Simulation summary

r²SCAN+rVV10 run on TiN (100), bare, Mo(CO)6 adsorbed on a full inhibitor layer of pyrrole (bound by pyrrole → C4H4N* + ½ H2; 3.9 per nm²), less one molecule per cell,, 1.78 nm² cell (remark: the inhibitors move aside, over an unknown barrier) finished: shortest distance from the molecule's O to the surface's Ti = 2.32 Å, Δz of the precursor's Mo from the undisturbed layer's top heavy atom, positive above it = 0.4 Å, Bader net charge of the adsorbate = -0.09 e